Ag1 Cs2 Cu1 F6 in I4/mmm | r2SCAN shifted to the HSE06 gap | limiting efficiency of a 0.5-micrometre-thick solar cell based on the direct absorption spectrum: 18.9 %
Mo1 O12 P3 Ti1 Zn1 in R3c | r2SCAN+U shifted to the HSE06 gap | limiting efficiency of a 0.5-micrometre-thick solar cell based on the direct absorption spectrum: 17.0 %